First-principles data

amorphous InGaZnO$_4$ (quenching rate = 270 K/ps) with one O atom replaced by Cl, threefold O site in the pristine host, with Ga at 1.82 Å and In at 2.14 and 2.32 Å | DFT-r2SCAN (remark: a learned potential made the glass; not checked against measurements; one site in one model; includes a lasting rearrangement of the glass) | O-vacancy filling reaction energy vs. ½Cl$_2$ (q$_{empty}$ = 0, q$_{filled}$ = +1, E$_F$ at CBM, favorable below zero) -2.02 eV | O-vacancy filling reaction energy vs. ½Cl$_2$ (q$_{empty}$ = +2, q$_{filled}$ = +1, E$_F$ at CBM, favorable below zero) -1.58 eV